Calculated properties

MgGaF5 (C2/c) by evGW0@r²SCAN => calculated smallest direct gap 10.55 eV